formula & symmetry & method & DOS(EF) [per eV per atom] \\
\hline
ScHfGe2 & Amm2, No. 38 & DFT (r2SCAN) & 0.34 \\
Sr4GaGe3 & Pmm2 & DFT (r2SCAN) & 0.25 \\
Pd7Ge2Bi & I4/mmm, No. 139 & DFT (r2SCAN) & 0.40 \\
Sr2Ga3Al4Si & P-4m2 & DFT (r2SCAN) & 0.20 \\